Simulation summary

When Ba2MnV2O9 [P21] is calculated with PBE+U, the volume is 15.5 Å³/atom.